Task: estimate the RPBE//rev-vdW-DF2 result for the elementary step CH₃OH(ad) → CH₂OH(ad) + H(ad) on acac-modified Ir(211) (ligand density 1.6 nm⁻²) (1.82 nm² cell, acac: acetylacetonate) (remark: the layer has a lower arrangement that the search missed; the layer rearranges into a higher form than its reference, and a lower one may exist; the search may have missed a lower arrangement of the layer).
Answer: E_a from the adsorbed reactant 0.38 eV and reverse activation energy relative to the separately adsorbed products 0.91 eV

Q: What does HSE give for La on Zr's site next to interstitial H in monoclinic ZrO2 (P21/c) (charge +1, spin 1/2, about C1 symmetry, nucleus: Zr with 7 O at 2.01 to 2.37 Å, 2.13 Å from the atom with the most spin) (remark: a lower, rearranged state exists; the isotropic part is numerically unsure by about 3 MHz; the isotropic part lacks core polarization)?
A: The zirconium-91 principal hyperfine coupling (smallest in magnitude) is 13.7 MHz, the ⁹¹Zr principal hyperfine coupling constant of intermediate magnitude is 16.5 MHz and the largest-magnitude principal value of the ⁹¹Zr hyperfine tensor is 18.1 MHz.

Task: estimate the transition-state theory on r²SCAN+rVV10 result for the reaction O-H* + InMe3 → O-InMe2* + CH4 (first ligand exchange) on low-quartz SiO₂(0001) with 9.7 geminal silanols per nm² (1.44 nm² simulation cell) (remark: this method missed its lab check on barriers).
Answer: log10[k(300 °C)/s⁻¹], starting from the adsorbed state 8.4 and log10[k(400 °C)/s⁻¹], starting from the adsorbed state 9.0

Q: What does RPBE give for a near-interface As dangling bond backed by Al, Ga and In (one each) in an Al₂O₃ on As-terminated In₀.₅Ga₀.₅As(001) stack (1.1 Å into the In0.5Ga0.5As from interface 1, the upper As-terminated (001) face of In0.5Ga0.5As against Al2O3, total charge 0, reaction: among the atoms of As-H + HF, a step that breaks As-H, Al-O and F-H and forms As-As, O-Al, O-Al, Al-O, Al-O and H-H) (remark: one path at one site in one model; a more direct path may be much lower; an end point may not be fully relaxed; may include a change elsewhere in the stack; no saddle lies above both ends; not checked against measurements)?
A: The transition-state energy relative to the isolated neutral passivated site and gas-phase HF is 0.92 eV.

Q: What does rev-vdW-DF2 give for the elementary step CH₃C(CH)OH* → CH₃C(CH)O* + H* at the Co/Si-terminated (110) surface of CoSi₂?
A: The d_TS(O-H), breaking bond is 1.38 Å, the imaginary frequency of the transition state (magnitude, rigid slab) is 1035 1/cm, the Q_ads^TS (Bader, net) is -1.06 e and the zero-point energy correction to the forward activation energy is -0.21 eV.

Task: estimate the HSE result for F on O's site next to F on O's site in Si2N2O (Cmc21) (in its lowest form at each charge) (remark: the pair may not be bound; not checked against measurements).
Answer: relaxation volume in charge state +2 with the Fermi level at the valence band maximum -1.3 Å^3, relaxation volume in charge state +2 with the Fermi level at the conduction band minimum 17.3 Å^3, strain derivative of the defect formation energy, dE_f/dε, for biaxial tension in the (001) plane, q = +2, E_F at the VBM 55 meV/% and dE_f/dε (uniaxial stress ∥ [100], tensile ε > 0, q = +2, E_F = E_VBM) 98 meV/%

Task: estimate the harmonic transition-state theory on rev-vdW-DF2 result for the dissociation of SiH₃N(C(CH₃)(NCH(CH₃)₂))(CH(CH₃)₂)* into SiH₂N(C(CH₃)(NCH(CH₃)₂))(CH(CH₃)₂)* and H* on the Si-terminated NiSi₂(111) surface (remark: this method missed its lab check on barriers; a lower, chelated state may have been missed).
Answer: log10 k_f(200 °C) in s⁻¹ 3.3, log10 k_f(300 °C) in s⁻¹ 4.5 and log10 k_f(400 °C) in s⁻¹ 5.4

Q: What does LC-ωPBE-D3(BJ)/SMD//B3LYP-D4 give for the transformation of NH₂OH plus SiH(OH)₃ into Si(OH)₃(ONH₂) plus H₂ under aqueous conditions (1 molar in pure water, molecules treated as undissociated, explicit solvent omitted) (remark: checked against only a few measurements)?
A: The change in Gibbs energy on reaction at 25 °C is -68.9 kJ mol⁻¹.

Q: What does optB86b-vdW on r²SCAN geometries give for dissolved Ta in IrSi (Pnma) (rich limits set by the pure elements or spontaneous vacancies, ignoring other compounds) (remark: not checked against measurements)?
A: The Q_int (equilibrium, Ir-rich, from the most stable site) is 3.69 eV and the Q_int (equilibrium, Si-rich, from the most stable site) is 4.10 eV.

Q: What does r²SCAN+rVV10 give for the reaction Ta-N + CH3OH → Ta-OCH3 + H-N of one molecule with one Ta-N bond in Ta₃N₅ (amorphous) (lowest located in a site search for this bond type) (remark: barely checked against measurements; a learned potential made the glass; probably about 0.2 eV too low, to judge by coupled cluster on molecules; the search is unsure in glasses with a metal; the molecule may have easier ways to react; the attacked bond doesn't fully break)?
A: The transition-state energy relative to the gas-phase molecule and pristine glass is 1.06 eV.

Task: estimate the HSE06 (relaxed in HSE06) result for F occupying the oxygen site in a-InGaZnO₄ cooled from the melt at 3 K/ps (on a threefold O site with Ga neighbors at 1.89, 1.89 and 1.92 Å in the pristine host, Fermi energy at the conduction band edge, with respect to ½F₂ and ½O₂) (remark: a learned potential made the glass; not checked against measurements; one site in one model; includes a lasting rearrangement of the glass).
Answer: formation energy at charge +1 -1.29 eV

Q: What does r²SCAN on HSE06 geometries give for hafnium incorporated on the aluminum sublattice in θ-aluminium oxide (C2/m, No. 12) (charge 0, spin 1/2, on the Al site with 6 O at a mean 1.93 Å, about Cs symmetry, nucleus: O with 3 Al at 1.75 to 1.88 Å, 3.43 Å from the atom with the most spin)?
A: The e²qQ/h for ¹⁷O is 2.80 MHz and the Voronoi atomic spin population ρ is 0.039 electrons.